DFT results

According to DFT-PBEsol, Bi6Ca8Sr (space group R-3) has a volume of 34.7 Å³ per atom.

At the DFT-HSE06 level, a (0001) film of Ag4Cu (about 11 Å thick ({111} on the underlying cubic axes), with Pd for the outermost Ag) shows a calculated band gap of 0.00 eV.

At the DFT-r2SCAN level, AlFeCrHf (space group F-43m) shows a volume of 14.6 Å³ per atom.

According to r2SCAN+rVV10, a two-dimensional structure of Ta2NiF12 (space group P-1) (2 layers) has a net moment of 0.13 μB per atom.

According to DFT-HSE06, the (100) facet of GaZn2PN4 (space group I-4) (4.5 Å film) has a calculated smallest direct gap of 2.151 eV.

According to EAM (force field), NiPdFe (space group I4mm) has an elastic constant C44 of 87.87 GPa, a Poisson's ratio (Hill average) of 0.375, a longitudinal speed of sound in a polycrystal of 4.569 km/s, a transverse speed of sound in a polycrystal of 2.041 km/s and an elastic Debye temperature of 294.8 K.

At the DFT (LDA) level, the (010) facet of V3C (space group Pnma) (9.8 Å film) shows a density of states within about 0.2 eV of the Fermi level of 1.065 states/eV per atom.

According to N12, Mg2ZnHg7S6Se4 (space group C2) has a hole mass (harmonic mean over directions) of 0.128 m_e.

At the DFT-HSE06 level, the (010) facet of GaCrAg2F8 (space group Cmmm) (7.6 Å film) shows a surface energy of 0.06 J/m².

At the r2SCAN+SOC level, a zinc atom occupying a gold lattice site in Sn4AuNi2 (space group R-3m) (1 in 4) (remark: doubtful: it includes the strain energy of another functional's geometry) shows a substitution energy of 0.43 eV.

According to DFT-r2SCAN, a neutral mercury vacancy (next to 4 Te) in Zn2HgSeTe2 (space group P3m1) (36-atom cell) has a calculated gap between filled and empty levels of 0.000 eV.

At the DFT (LDA) level, SnNbHf (space group I4/mmm) shows a density of states within about 0.2 eV of the Fermi level of 0.519 states/eV per atom.